Calculated properties

According to r2SCAN on HSE06 geometries, a B-on-Al substitution complexed with an Y-on-Al substitution in wurtzite AlN (+1 charge state, S = 1/2, symmetry close to Cs) has a N↑ − N↓ summed over all Al atoms of 0.00 electrons, a N↑ − N↓ summed over all B atoms of 0.00 electrons, a N↑ − N↓ summed over all N atoms of 1.00 electrons and a N↑ − N↓ summed over all Y atoms of 0.00 electrons.

According to B3LYP-D4/C-PCM, TS1 along the water-only, solution-phase Si-Si bond-cleavage path of Si(OH)3-SiH2F, a Si cluster model (3 further explicit waters, in pure water, associative path; at this point: Si-O forms) has a Si(central)–Si(leaving) bond length of 2.336 Å, a magnitude of the imaginary wavenumber of 84 cm-1, an incipient Si–O bond length of 2.238 Å and an angle between the incoming and leaving groups at the reaction center of 79 °.

At the optB88-vdW//rev-vdW-DF2 level, the reaction Pt(CH3)2(CO)2* → Pt(CH3)(CO)2* + CH3* on Si-terminated PtSi(011) (axes b < a < c) precovered with 2.5 H per nm² (slab area 1.58 × 10⁻¹⁴ cm² per cell) (remark: the same calculation in rev-vdW-DF2 missed its lab check on clean surfaces' barriers; it may split as it lands) shows an activation barrier relative to the adsorbed reactant of 0.23 eV.

According to r2SCAN on HSE06 geometries, a Rh-on-Zn substitution in wurtzite ZnO (charge +2, spin 1/2, about Cs symmetry, nucleus: O with 1 Rh at 1.93 Å and 3 Zn at 2.00 to 2.09 Å, 1.93 Å from the atom with the most spin, mean of 2 alike) has a ¹⁷O quadrupole coupling constant of 4.89 MHz and a Voronoi atomic spin population ρ of 0.127 electrons.

At the r2SCAN level, an O atom (bonded to 4 In; to 3 In without the defect; 3.80 Å from the defect) at interstitial H (charge -1; as a hydroxyl; nearest metals In at 2.5 Å, In at 2.5 Å, Zn at 2.5 Å, In at 2.6 Å and In at 2.7 Å) in amorphous 5:1:3 indium-gallium-zinc oxide (remark: such values missed their lab check; a learned potential made the glass; it may ionize in a larger cell; metals trap two of the electrons, and in HSE06 such forms are almost never as stable as charge +1; includes a lasting rearrangement of the glass) shows a ¹⁷O quadrupolar coupling constant C_Q of 4.28 MHz and an electric-field-gradient (EFG) asymmetry η of 0.13.

At the ωB97M-V/C-PCM//B3LYP-D4 level, the Si-H cleavage step SiF3-H + HF + H3O⁺ in water (microsolvated by 3 additional H2O, c(preassociated etchant) = 1 mol/L, associative path) (remark: this method missed its lab check; the change with temperature is unreliable) shows a log10 of the Eyring rate constant per bond (s⁻¹) at 80 °C and 1 M preassociated etchant of -2.5.

According to PBEsol, the band of the Ga-O stretch of O bonded to Ga, In and Zn (mixed with the Zn-O stretch of O bonded to two Ga and two Zn; one mode per cell) at the reacting site before the step O-H* + O-ZnEt* → (O)2Zn* + C2H6 (earlier: ZnEt2 binds at O-H and loses Et as C2H6) on amorphous InGaZnO4 with 6.9 OH per nm² (1.2 nm² cell) (remark: one small patch, and a learned potential made the glass) has an avg. bond length (stretching bonds) of 1.902 Å.

At the rev-vdW-DF2 level, atomic C adsorbed on Al-terminated Ni2Al3(10-11) shows a net Bader charge of the adsorbate of -2.85 e, an adsorbate-induced work function change, one adsorbate per 1.21 nm² of 0.14 eV and an upper end of the adsorbate's harmonic vibrational spectrum of 650 cm-1.